First-principles data

A Ga atom (with a share of the trapped electrons; neighbours O at 1.96, 2.01 and 2.03 Å; nearest metal Ga at 3.11 Å; 1.55 Å from the defect) at an O vacancy (charge 0; the missing O was bonded to 1 In and 3 Ga; nearest metals Ga at 1.5 Å, Ga at 2.0 Å, Ga at 2.4 Å, In at 2.5 Å and Ga at 3.2 Å) in a-In–Ga–Zn–O with cation ratio In:Ga:Zn = 1:4:1 was studied in HSE06 ΔSCF on r2SCAN geometries (remark: not checked against measurements; a learned potential made the glass), where its Ga 2p core-level binding energy shift relative to the Ga average in the defect-free film equals -0.85 eV.
the Zn_2 cluster on α-cristobalite SiO₂(101) (2.4 OSiMe3/nm², 2.4 OH/nm²) (without surface reaction) was studied in HSE06+D3(BJ)//r2SCAN+rVV10 (remark: the same calculation in r2SCAN+rVV10 missed its lab check; may include a change of the surface itself; an atom lies within the surface; the flat form isn't level), where its relative energy of the upright or heaped isomer with respect to the flat-lying isomer equals -0.02 eV.
Within G0W0@ωB97X-D3(BJ)//ωB97X-D3(BJ), gaseous Hf(CF3)(NMe2)3 (name: tris(dimethylamido)(trifluoromethyl)hafnium) (remark: not checked against measurements) is found to have an EB of occupied level 1 (numbered from the HOMO, degenerate levels grouped) of 8.7 eV, an EB of occupied level 2 (numbered from the HOMO, degenerate levels grouped) of 8.8 eV, an EB of occupied level 3 (numbered from the HOMO, degenerate levels grouped) of 10.1 eV, an EB of occupied level 4 (numbered from the HOMO, degenerate levels grouped) of 11.5 eV, an EB of occupied level 5 (numbered from the HOMO, degenerate levels grouped) of 13.2 eV and an EB of occupied level 6 (numbered from the HOMO, degenerate levels grouped) of 13.4 eV.
AlNi (Pm-3m) (under uniaxial tension along [210], all other stress components relaxed) was studied in DFT-r2SCAN (remark: past the first instability in r2SCAN), where its transverse strain ε⊥ orthogonal to [001] and the load under an applied tensile strain of 45% equals -10.9 %.
cyclo[CH2CH2CHCHCH] adsorbed on Si/Ti-terminated Ti5Si3(0001) was studied in r2SCAN+rVV10//rev-vdW-DF2 (remark: the same calculation in rev-vdW-DF2 missed its lab check; run without spin, with rev-vdW-DF2's change with spin added; the program warned about an electronic state), where its formation energy relative to CH₄(g) and H₂(g) equals 3.85 eV.
An ordered monolayer of the alkyne C6H10 (R-C≡CH → RCC* + ½ H2, R = butyl) on (111) face of bare platinum (2-molecule cell, 4.28 molecules/nm²) was studied in optB88-vdW on rev-vdW-DF2 geometries (remark: this kind of calculation missed its lab check; such changes were mostly too negative; noisy by about 0.05 eV; includes a rearrangement of the surface), where its overlayer-induced change in work function ΔW equals -2.16 eV.
Within rev-vdW-DF2, the CHCHCCHO/Rh(100) adsorption system is found to have a net Bader charge of the adsorbate of -0.76 e, an adsorption-induced work function shift Δφ for a surface area of 1.16 nm² per adsorbate of -0.46 eV and an ω_max of the adsorbate (harmonic) of 2992 1/cm.
One impact of a neutral 50 eV Ar atom on bare Si(111), with adatoms and rest atoms (2×2) (normal incidence aimed 1.28 Å from one Si and 1.35 Å from another, these lying 1.3 Å and 1.8 Å below the top respectively, slab at 0 K, host's highest atom as depth zero with negative values above it) was studied in r2SCAN molecular dynamics (remark: one trajectory, not a mean), where its distance from the projectile to the nearest atom at 0.8 fs equals 3.78 Å, its distance from the projectile to the nearest atom at 5 fs equals 3.17 Å, its distance from the projectile to the nearest atom at 9.2 fs equals 2.60 Å, its distance from the projectile to the nearest atom at 13.5 fs equals 2.07 Å, its distance from the projectile to the nearest atom at 17.9 fs equals 1.68 Å and its distance from the projectile to the nearest atom at 20.9 fs equals 1.60 Å.